First-principles data

## Au2Ni3Sn2 (R-3m)
MACE-MPA-0 (machine-learned potential) results
heat of formation: -0.11 eV per atom

## La2TeS (R-3m)
r²SCAN results
mass density: 6.111 g/cm^3
average distance from each atom to its closest neighbor: 3.021 Å
lattice parameter a: 4.336 Å
unit-cell edge length c: 21.91 Å
average La-site bond length (3 nearest neighbors): 2.935 Å

## CsBrF (I4/mmm)
SG4 results
heat of formation: -1.83 eV per atom

## CaIn2Ge2 (P-3m1)
PET-OMAD-S (machine-learned potential) results
remark: without LO-TO splitting
ω_max(Γ): 200 cm^-1

## InAl4As4Sb (R3m)
LDA results
elastic constant C13: 34.88 GPa
elastic constant C33: 132.9 GPa
elastic constant C44: 31.63 GPa
ν_VRH: 0.268
theoretical Vickers hardness (H_v, empirical model): 5.515 GPa
v_L (polycrystal): 5.135 km/s

## AlNbO4 (I41md)
PBEsol results
heat of formation: -2.84 eV per atom

## SrMg2InAl (I4mm)
SCAN results
electronic density of states near the Fermi level (within about 0.2 eV): 0.517 states/eV per atom

## Cs2SrCdBi2 (P-4m2)
SevenNet-l3i5 (machine-learned potential) results
heat of formation: -0.57 eV per atom

## KRbBi2S4 (C2)
PBEsol results
remark: without LO-TO splitting
ω_max(Γ): 279 cm^-1

## TiPdIn (P6_3/mmc), in the unit cell of TiPdAl
SCAN+rVV10 results
calculated band-gap energy: 0.00 eV

## L10 PdZn
rSCAN results
electronic density of states near the Fermi level (within about 0.4 eV): 0.306 states/eV per atom

## zinc-blende gallium antimonide (F-43m)
r²SCAN results
mean atomic volume: 28.9 Å3/atom